Simulation summary

DFT (r2SCAN) predicts that monoclinic Pb2In2S5 (space group C2/m) has an atomic volume of 25.5 Å3/atom.

DFT (r2SCAN) gives hexagonal Ti4GeB2N2 (space group P-6m2) a crystal density of 5.45 g/cm³, an energy relative to competing phases of 52 meV per atom, a cohesive energy of 6.29 eV/atom and an electronic density of states at the Fermi level N(EF) of 0.48 per eV per atom.

DFT (r2SCAN) gives orthorhombic Ti4CO2 (space group Cmmm) an E_form of -1.93 eV/atom.

DFT (r2SCAN) predicts that monoclinic NaCu3Hf2O6 (space group C2/m) (temperature: 300) has a c-axis lattice thermal conductivity at room temperature from the Boltzmann transport equation with r2SCAN of 9.58 W/(m K).

r²SCAN+rVV10, for the best-conducting or the mean polarisation predicts that tetragonal GaBi (space group P4/nmm) (remark: above a zero of ε1 at 0.81 eV that is too damped to count) has a lowest plasmon excitation energy (polarization-averaged or polarized along the best-conducting direction) of 13.75 eV.

DFT (r2SCAN) gives hexagonal TaTcSi (space group P-62m) a modulus of rigidity (G) of 123 GPa and a Young's modulus E of 318 GPa.

phonons alone in r²SCAN, at 300 K gives Ti2CH2 (space group P3m1) a r2SCAN electron mean free path at room temperature, including any spin-orbit correction of 12.2 nm and a ρph(300 K) from r2SCAN with any SOC correction of 16.61 μΩ-cm.

hybrid DFT (HSE06) predicts that cubic Ca6HfS8 (space group Fm-3m) has a calculated lowest direct bandgap of 3.30 eV, a crystal density of 3.10 g/cm³ and an energy relative to competing phases of -8 meV per atom.

hybrid DFT (HSE06) predicts that Bi8TiF6 (space group C2/m) has a calculated lowest direct bandgap of 1.53 eV.

r²SCAN+rVV10 predicts that tetragonal AlTiN2 (space group P4/mmm) has an atomic volume of 9.0 Å3/atom.

Boltzmann equation in r²SCAN gives orthorhombic BaLu2PdO5 (space group Pnma) (temperature: 300) a mean phonon thermal conductivity at room temperature calculated with the r2SCAN functional of 2.21 W/(m K), a r2SCAN BTE phonon thermal conductivity κph in the direction of poorest heat conduction at room temperature of 1.91 W/(m K), a κL,max/κL,min at room temperature (r2SCAN, BTE) of 1.30, an average frequency-normalised phonon broadening at room temperature at the r2SCAN level of 3.1 % and a r2SCAN BTE coherent share of κ_lat at room temperature of 21.00 %.

DFT (r2SCAN) predicts that KBe2Bi2 (space group I4/mmm) has an atomic volume of 25.5 Å3/atom.

r²SCAN+U gives tetragonal CuBe4O5 (space group P42/mmc) a modulus of rigidity (G) of 101 GPa and a Young's modulus E of 261 GPa.

a learned potential, on a structure that the potential relaxed and DFT didn't gives hexagonal EuCu3In2 (space group P6/mmm) a MLIP-relaxed volume (no DFT relaxation) of 19.06 Å3/atom, a formation energy from a machine-learning potential on its own relaxed structure without DFT relaxation of -0.210 eV/atom and an energy relative to competing phases from a machine-learning potential, on a geometry optimized with the potential but not with DFT of 90 meV per atom.

r²SCAN+rVV10 predicts that tetragonal Cs2HgSnTe4 (space group I-42m) has a crystal density of 5.86 g/cm³, an energy relative to competing phases of -23 meV per atom and a cohesive energy of 2.70 eV/atom.

DFT (r2SCAN) predicts that cubic Ta6CoSb (space group Pm-3) has a net spin moment of 0.00 Bohr magnetons per atom.